First-principles data

Ti3RhN in Cmcm, (010) surface; r²SCAN; surface formation energy 2.52 J/m^2
SiO2 in Ibam, (001) surface; r²SCAN; surface formation energy 2.00 J/m^2 [experiment: SiO2 (phase not stated): mean surface energy = 0.287 J/m²]
MgGeSb2 in I-42d, (100) surface; r2SCAN+rVV10; surface formation energy 0.64 J/m^2
Cu2ZnGeTe4 in I-4, (121) surface; r2SCAN+rVV10; surface formation energy 0.55 J/m^2
hexagonal NdDy3 in P63/mmc, (10-10) surface plane; r2SCAN+rVV10; surface formation energy 1.11 J/m^2
tetragonal TaMo2 in I4/mmm, (116) surface plane; r2SCAN+rVV10; surface formation energy 3.62 J/m^2
wurtzite-stannite Cu2HgSiSe4, (010) surface plane; r²SCAN; surface formation energy 0.18 J/m^2
tetragonal NbBO4 in I-4, (112) surface plane; r²SCAN; surface formation energy 0.37 J/m^2